[DFT (PBEsol)] tetragonal Sr2MgBN3 (space group P4/mmm): elastic Debye temperature = 338.2 K